We ran HSE06 on triclinic Cd2Se7O16 (P1) (temperature: 300) and found that its c-axis κl at T = 300 K obtained by solving the BTE at the HSE06 level is 0.58 W/m-K.
We ran HSE06 on trigonal Mg12Se2S21 (P3) (temperature: 300) and found that its c-axis κl at T = 300 K obtained by solving the BTE at the HSE06 level is 1.53 W/m-K.
We ran HSE06 on calcite-type AlBO3 (R-3c) (temperature: 300, grain: 20) and found that its c-axis κl at T = 300 K obtained by solving the BTE at the HSE06 level is 40.57 W/m-K.
We ran HSE06 on LiCaN (P21/c) (temperature: 300) and found that its c-axis κl at T = 300 K obtained by solving the BTE at the HSE06 level is 2.07 W/m-K.
When monoclinic LaYO4 (Cm) (temperature: 300) is calculated with HSE06, the c-axis κl at T = 300 K obtained by solving the BTE at the HSE06 level is 5.93 W/m-K.
We ran HSE06 on trigonal CaSiTeO6 (P312) (temperature: 300) and found that its c-axis κl at T = 300 K obtained by solving the BTE at the HSE06 level is 5.85 W/m-K.
When LiCo4GaO8 (F-43m) (temperature: 300) is calculated with HSE06, the c-axis κl at T = 300 K obtained by solving the BTE at the HSE06 level is 80.95 W/m-K.
We ran HSE06 on schiavinatoite (NbBO4) (temperature: 300) and found that its c-axis κl at T = 300 K obtained by solving the BTE at the HSE06 level is 49.69 W/m-K.
We ran HSE06 on hexagonal Al4HfC4 (P63mc) (temperature: 300) and found that its c-axis κl at T = 300 K obtained by solving the BTE at the HSE06 level is 8.65 W/m-K.
When tetragonal SnGe2O6 (P42/mnm) (temperature: 300) is calculated with HSE06, the c-axis κl at T = 300 K obtained by solving the BTE at the HSE06 level is 28.59 W/m-K.
We ran HSE06 on orthorhombic VRbTeO6 (Ima2) (temperature: 300) and found that its c-axis κl at T = 300 K obtained by solving the BTE at the HSE06 level is 1.49 W/m-K.
When hexagonal W3Mg2O8 (P63mc) (temperature: 300) is calculated with HSE06, the c-axis κl at T = 300 K obtained by solving the BTE at the HSE06 level is 10.40 W/m-K.